| Compound | Space group | System | Functional | Result |
|---|---|---|---|---|
| hcp silver | #194 | substitutional nickel impurity (NiAg), substitution level 1/36 | r2SCAN | unit cell dimension a 2.893 Å; c-axis length 4.736 Å; average bond length at the dopant site (12 nearest neighbors) 2.844 Å; relative change in mean atomic volume -1.111 % |
| ZnFe | #123 | - | HISS | density of states N(E) averaged over approximately EF ± 0.2 eV 0.312 states/eV per atom; spin polarization ratio near the Fermi energy -36.18 %; largest local spin magnetic moment μ_spin 3.120 μB |